Computed values

Task: estimate the SCAN result for In<sub>4</sub>As<sub>3</sub>N (space group P-43m, no. 215) (remark: doubtful: it includes the strain energy of another functional's geometry).
Answer: ΔE<sub>mix</sub> vs. F-43m InAs and F-43m InN 134.4 meV per atom